First-principles data

Q: What does GGA-PBEsol give for Ag3Mg5 (space group Cmmm, no. 65)?
A: The computed band gap is 0.0 eV.

Q: What does Hartree-Fock give for Mg4STe3 (space group P3m1, no. 156)?
A: The volume per atom is 32 Å³/atom.

Task: estimate the GGA-PBEsol result for TiZn2Ga (space group P4/mmm).
Answer: volume per atom 14 Å³/atom

Q: What does r²SCAN give for CaMg (space group Pm-3m) (on the lattice of CaZn)?
A: The electron-phonon coupling strength λ is 0.261 and the electron MFP at 300 K is 11.60 nm.